First-principles data

* Gd-doped polar orthorhombic HfO2 (Pca2₁) with Gd on 6.25% of cation sites and charge-compensating vacancies on 1.56% of O sites, in-plane lattice fixed to the polar phase's (001) plane at +3% biaxial strain, most stable orientation of this phase, one Hf30Gd2O63 special quasirandom structure: r²SCAN+rVV10 mean qB(Gd) 2.21 e, mean qB(Hf) 2.73 e, mean qB(O) -1.37 e
* am-Al2O3 with a surface OH concentration of 7.2 per nm², C atom (bonded to 3 H and C; one of 9 alike) of intact adsorbed Ta(NtBu)(NEt2)3, 0.45 nm⁻² coverage: PBEsol ΔSCF on r²SCAN+rVV10 geometries (remark: not checked against measurements; one small patch, and a learned potential made the glass; the surface is metastable, as it has a lower form; at best metastable, as a reacted form is lower) core-level C 1s binding-energy shift (relative to C bonded to 3 H and C in gaseous Ta(NtBu)(NEt2)3, a mean over 9 such atoms) -0.49 eV
* Si–O bond-breaking reaction of water with Si(OSiH3)3-OH (a cluster mimicking SiO2) promoted by aqueous ethane-1,2-diamine, extra explicit waters: 3, etchant: 1 M, mechanism: associative: ωB97M-V/SMD//B3LYP-D4 (remark: this method missed its lab check; the change with temperature is unreliable) Gibbs free energy barrier at 80 °C (largest rise from the reactants or any preceding minimum) 57.7 kJ mol⁻¹, base-10 logarithm of the per-bond Eyring rate in s⁻¹ at 80 °C and an etchant concentration of 1 mol L⁻¹ 4.3
* clean TiN(100) slab, surface Ti atom (bonded to 5 N and H; 0.2 Å below the adsorbate-free surface's top heavy atom) beside the adsorbed product of the step Ta(NtBu)(NEt2)3 → Ta(NtBu)(NEt2)2* + NEt2*, 0.86 nm⁻² coverage: r²SCAN+rVV10 (remark: the product may have lower forms) smallest bond length d(Ti–N) 2.01 Å, d_max(Ti–N) 2.14 Å, d_Ti-H 2.17 Å
* RuOClF3 + HCl → RuOCl2F2 + HF (gas-phase protonolysis): ωB97M-V//ωB97X-D3(BJ) (remark: this method missed its lab check on activation energies) activation enthalpy at 298 K relative to the separated reactants on the singlet surface 35.3 kJ mol⁻¹
* Ni3Al (Pm-3m), L1_2 structure, uniaxial tension along [110], all other stress components relaxed: DFT-PBEsol interatomic distance of the most elongated Ni-Al neighbor pair at 0% strain in tension 2.491 Å, interatomic distance of the most elongated Ni-Al neighbor pair at 1% strain in tension 2.515 Å, interatomic distance of the most elongated Ni-Al neighbor pair at 2.5% strain in tension 2.553 Å, interatomic distance of the most elongated Ni-Al neighbor pair at 5% strain in tension 2.615 Å, interatomic distance of the most elongated Ni-Al neighbor pair at 6.2% strain in tension 2.646 Å, interatomic distance of the most elongated Ni-Al neighbor pair at 7.5% strain in tension 2.677 Å
* Sc solute at the Σ5(210)[001] STGB in bcc Mo, one solute per 0.89 nm² of GB, occupying the most loosely packed Mo site: DFT (r2SCAN) (remark: this method missed its lab check) solute segregation energy, referenced to a substitutional site in bulk Mo (negative values favour segregation) -0.61 eV
* a Si vacancy near the interface of Hf0.5Zr0.5O2/SiO2 on Si(001), 1.7 Å into the Si from interface 1, the upper (001) face of Si against SiO2, at a site bonded to 4 Si: DFT (r2SCAN) (remark: one site in one model; a nearby site is lower; a lower state of another sort isn't counted; includes a wider rearrangement of the stack; not converged with the cell's size; the same calculation in HSE06 missed its lab check) U_eff = E(q+1) + E(q−1) − 2E(q) at q = -1 0.17 eV
* m-ZrO2, Cl_O–Si_Zr, charge +1, on the O site with 3 Zr at 2.05 to 2.16 Å, atom: O with 1 Si at 1.71 Å and 3 Zr at 2.14 to 2.32 Å, 1.7 Å from the defect: PBEsol ΔSCF on r²SCAN geometries (remark: such values missed their lab check) O 1s binding energy shift with respect to the corresponding site in the pristine bulk 1.01 eV, O 1s core-level shift with respect to the site-averaged pristine bulk value 1.23 eV
* amorphous In-Ga-O with In:Ga = 1:2, H atom (neighbours Ga at 1.58 Å (which has 3 O), In at 2.36 Å (5 O); nearest O at 2.75 and 2.77 Å) at an O vacancy holding one H (charge -1; as H on metal; the missing O was bonded to 2 In and 1 Ga; nearest metals Ga at 1.6 Å, In at 2.4 Å, In at 2.5 Å, Ga at 3.2 Å and Ga at 3.4 Å): DFT (r2SCAN) (remark: such values missed their lab check, which had only other elements; a learned potential made the glass; metals trap two of the electrons, and in HSE06 such forms are almost never as stable as charge +1; includes a lasting rearrangement of the glass) ²H NMR quadrupolar coupling parameter C_Q 0.078 MHz, asymmetry parameter of the nuclear quadrupole interaction 0.12
* near-interface dangling-bond defect on a Si atom bonded to three O atoms, in SiO2 on (001) silicon (model 3), 3.6 Å into the amorphous SiO2 from interface 2, total charge 0, reaction: Si• + H2O → Si-OH + H: RPBE + transition-state theory with a kT/h prefactor (remark: one path at one site in one model; the bonds that change differ from those named; the products have a lower arrangement; not checked against measurements) log10 of the ZPE-corrected reverse rate constant in s⁻¹ at 125 °C 5.2, log10 of the ZPE-corrected reverse rate constant in s⁻¹ at 400 °C 8.6
* cubic BN, Ni_B defect, charge -1, spin 1, about Cs symmetry, nucleus: Ni with 4 N at 1.81 to 1.82 Å, part of the defect and with the most spin: r²SCAN on HSE06 geometries local spin population from Voronoi analysis 1.430 electrons